Calculated properties

According to r2SCAN meta-GGA, the (110) surface of Ca3RuO (space group Pm-3m) has a vacuum work function of 2.47 eV.
At the DFT (PBEsol) level, tetragonal Al₂Pt₂Mg (112) (space group I4/mmm) shows a vacuum work function of 4.13 eV.
According to r2SCAN meta-GGA, the (010) surface of CaTa2O4 (space group Pmm2) has a vacuum work function of 2.50 eV.
At the r²SCAN+rVV10 level, triclinic PtCs₂Ge₂ (010) (space group P1̄) shows a vacuum work function of 1.48 eV.
At the r2SCAN meta-GGA level, orthorhombic AlCu₂Sr₂ (310) (space group Immm) shows a vacuum work function of 3.02 eV.
According to r2SCAN meta-GGA, trigonal Th₂PO₂ (011̄1) (space group P3̄m1) has a vacuum work function of 2.21 eV.
At the r2SCAN meta-GGA level, orthorhombic ZnBe₂Sr₃Si₃ (010) (space group Cmcm) shows a vacuum work function of 3.41 eV.
At the r2SCAN meta-GGA level, the (21-34) surface of Ti6TaRu7 (space group R-3) shows a vacuum work function of 3.67 eV.